Computed values

Formula & Symmetry & Theory & Volume [Å3/atom] \\
\hline
Sc12Co6Bi & #204 & r²SCAN & 19.2 \\